Computed values

[G0W0@ωB97X-D3(BJ)//ωB97X-D3(BJ)] gaseous FeCpEt(CO), name: carbonyl(cyclopentadienyl)(ethyl)iron (remark: not checked against measurements; a ground state's spin is unsure): binding energy of occupied level 19 counted down from the HOMO, degenerate levels counted once = 18.3 eV, binding energy of occupied level 20 counted down from the HOMO, degenerate levels counted once = 19.8 eV, binding energy of occupied level 21 counted down from the HOMO, degenerate levels counted once = 22.7 eV, binding energy of occupied level 22 counted down from the HOMO, degenerate levels counted once = 24.2 eV, binding energy of occupied level 23 counted down from the HOMO, degenerate levels counted once = 27.2 eV, binding energy of occupied level 24 counted down from the HOMO, degenerate levels counted once = 33.9 eV
[G0W0@ωB97X-D3(BJ)//ωB97X-D3(BJ)] gaseous SiF3(OPh), name: trifluoro(phenoxy)silane: binding energy of occupied level 19 counted down from the HOMO, degenerate levels counted once = 19.9 eV
[G0W0@ωB97X-D3(BJ)//ωB97X-D3(BJ)] gaseous SiCl3(NEt2), name: trichloro(diethylamino)silane (remark: not checked against measurements): binding energy of occupied level 19 counted down from the HOMO, degenerate levels counted once = 21.2 eV, binding energy of occupied level 20 counted down from the HOMO, degenerate levels counted once = 23.4 eV, binding energy of occupied level 21 counted down from the HOMO, degenerate levels counted once = 24.7 eV, binding energy of occupied level 22 counted down from the HOMO, degenerate levels counted once = 25.2 eV, binding energy of occupied level 23 counted down from the HOMO, degenerate levels counted once = 26.1 eV, binding energy of occupied level 24 counted down from the HOMO, degenerate levels counted once = 28.5 eV
[G0W0@ωB97X-D3(BJ)//ωB97X-D3(BJ)] gaseous Co(C2Me2)(CO)(NO), name: (2-butyne)(carbonyl)(nitrosyl)cobalt (remark: not checked against measurements; spin-contaminated): binding energy of occupied level 19 counted down from the HOMO, degenerate levels counted once = 15.1 eV, binding energy of occupied level 20 counted down from the HOMO, degenerate levels counted once = 15.5 eV, binding energy of occupied level 21 counted down from the HOMO, degenerate levels counted once = 15.7 eV, binding energy of occupied level 22 counted down from the HOMO, degenerate levels counted once = 15.9 eV, binding energy of occupied level 23 counted down from the HOMO, degenerate levels counted once = 16.4 eV, binding energy of occupied level 24 counted down from the HOMO, degenerate levels counted once = 16.4 eV
[G0W0@ωB97X-D3(BJ)//ωB97X-D3(BJ)] gaseous PdCpF, name: (cyclopentadienyl)fluoropalladium (remark: not checked against measurements; a ground state's spin is unsure): binding energy of occupied level 19 counted down from the HOMO, degenerate levels counted once = 19.0 eV, binding energy of occupied level 20 counted down from the HOMO, degenerate levels counted once = 23.6 eV, binding energy of occupied level 21 counted down from the HOMO, degenerate levels counted once = 28.1 eV, binding energy of occupied level 22 counted down from the HOMO, degenerate levels counted once = 32.4 eV
[G0W0@ωB97X-D3(BJ)//ωB97X-D3(BJ)] gaseous IrCp(N2), name: (cyclopentadienyl)(dinitrogen)iridium (remark: not checked against measurements): binding energy of occupied level 19 counted down from the HOMO, degenerate levels counted once = 27.4 eV, binding energy of occupied level 20 counted down from the HOMO, degenerate levels counted once = 33.9 eV
[G0W0@ωB97X-D3(BJ)//ωB97X-D3(BJ)] gaseous NbF5(PMe3), name: pentafluoro(trimethylphosphine)niobium (remark: not checked against measurements): binding energy of occupied level 19 counted down from the HOMO, degenerate levels counted once = 35.1 eV, binding energy of occupied level 20 counted down from the HOMO, degenerate levels counted once = 35.9 eV
[G0W0@ωB97X-D3(BJ)//ωB97X-D3(BJ)] gaseous Ni(OH)(hfac), name: (hexafluoroacetylacetonato)(hydroxo)nickel (remark: not checked against measurements): binding energy of occupied level 19 counted down from the HOMO, degenerate levels counted once = 15.2 eV, binding energy of occupied level 20 counted down from the HOMO, degenerate levels counted once = 15.2 eV, binding energy of occupied level 21 counted down from the HOMO, degenerate levels counted once = 15.3 eV, binding energy of occupied level 22 counted down from the HOMO, degenerate levels counted once = 15.6 eV, binding energy of occupied level 23 counted down from the HOMO, degenerate levels counted once = 15.7 eV, binding energy of occupied level 24 counted down from the HOMO, degenerate levels counted once = 15.7 eV
[G0W0@ωB97X-D3(BJ)//ωB97X-D3(BJ)] gaseous MoO(acac), name: (acetylacetonato)oxomolybdenum (remark: not checked against measurements; a ground state's spin is unsure): binding energy of occupied level 19 counted down from the HOMO, degenerate levels counted once = 17.2 eV, binding energy of occupied level 20 counted down from the HOMO, degenerate levels counted once = 18.3 eV, binding energy of occupied level 21 counted down from the HOMO, degenerate levels counted once = 19.8 eV, binding energy of occupied level 22 counted down from the HOMO, degenerate levels counted once = 23.0 eV, binding energy of occupied level 23 counted down from the HOMO, degenerate levels counted once = 24.2 eV, binding energy of occupied level 24 counted down from the HOMO, degenerate levels counted once = 25.0 eV
[G0W0@ωB97X-D3(BJ)//ωB97X-D3(BJ)] gaseous Ru(dmae), name: (2-dimethylaminoethoxo)ruthenium (remark: not checked against measurements; a ground state's spin is unsure): binding energy of occupied level 19 counted down from the HOMO, degenerate levels counted once = 21.0 eV, binding energy of occupied level 20 counted down from the HOMO, degenerate levels counted once = 23.5 eV, binding energy of occupied level 21 counted down from the HOMO, degenerate levels counted once = 23.6 eV, binding energy of occupied level 22 counted down from the HOMO, degenerate levels counted once = 28.6 eV, binding energy of occupied level 23 counted down from the HOMO, degenerate levels counted once = 29.4 eV
[G0W0@ωB97X-D3(BJ)//ωB97X-D3(BJ)] gaseous c-C4F7, name: heptafluorocyclobutyl radical (remark: not checked against measurements): binding energy of occupied level 19 counted down from the HOMO, degenerate levels counted once = 29.0 eV, binding energy of occupied level 20 counted down from the HOMO, degenerate levels counted once = 38.6 eV, binding energy of occupied level 21 counted down from the HOMO, degenerate levels counted once = 40.3 eV, binding energy of occupied level 22 counted down from the HOMO, degenerate levels counted once = 40.9 eV
[G0W0@ωB97X-D3(BJ)//ωB97X-D3(BJ)] gaseous Pt(CO)2(thf), name: dicarbonyl(tetrahydrofuran)platinum (remark: not checked against measurements): binding energy of occupied level 19 counted down from the HOMO, degenerate levels counted once = 19.0 eV, binding energy of occupied level 20 counted down from the HOMO, degenerate levels counted once = 20.1 eV, binding energy of occupied level 21 counted down from the HOMO, degenerate levels counted once = 20.5 eV, binding energy of occupied level 22 counted down from the HOMO, degenerate levels counted once = 24.2 eV, binding energy of occupied level 23 counted down from the HOMO, degenerate levels counted once = 25.2 eV, binding energy of occupied level 24 counted down from the HOMO, degenerate levels counted once = 32.4 eV
[G0W0@ωB97X-D3(BJ)//ωB97X-D3(BJ)] gaseous WCp(CO)(NO), name: carbonyl(cyclopentadienyl)(nitrosyl)tungsten (remark: not checked against measurements; a ground state's spin is unsure): binding energy of occupied level 19 counted down from the HOMO, degenerate levels counted once = 33.7 eV
[G0W0@ωB97X-D3(BJ)//ωB97X-D3(BJ)] gaseous Co(CO)2(NO)(PH3), name: dicarbonyl(nitrosyl)(phosphine)cobalt (remark: not checked against measurements; spin-contaminated): binding energy of occupied level 19 counted down from the HOMO, degenerate levels counted once = 18.9 eV, binding energy of occupied level 20 counted down from the HOMO, degenerate levels counted once = 19.1 eV, binding energy of occupied level 21 counted down from the HOMO, degenerate levels counted once = 20.5 eV, binding energy of occupied level 22 counted down from the HOMO, degenerate levels counted once = 21.8 eV, binding energy of occupied level 23 counted down from the HOMO, degenerate levels counted once = 21.9 eV, binding energy of occupied level 24 counted down from the HOMO, degenerate levels counted once = 22.1 eV
[G0W0@ωB97X-D3(BJ)//ωB97X-D3(BJ)] gaseous Ir(EtCp), name: (ethylcyclopentadienyl)iridium (remark: not checked against measurements): binding energy of occupied level 19 counted down from the HOMO, degenerate levels counted once = 15.4 eV, binding energy of occupied level 20 counted down from the HOMO, degenerate levels counted once = 16.8 eV, binding energy of occupied level 21 counted down from the HOMO, degenerate levels counted once = 17.8 eV, binding energy of occupied level 22 counted down from the HOMO, degenerate levels counted once = 18.0 eV, binding energy of occupied level 23 counted down from the HOMO, degenerate levels counted once = 20.4 eV, binding energy of occupied level 24 counted down from the HOMO, degenerate levels counted once = 22.5 eV
[G0W0@ωB97X-D3(BJ)//ωB97X-D3(BJ)] gaseous Mo(NtBu)(OH)2, name: (tert-butylimido)dihydroxomolybdenum (remark: not checked against measurements; a ground state's spin is unsure): binding energy of occupied level 19 counted down from the HOMO, degenerate levels counted once = 30.2 eV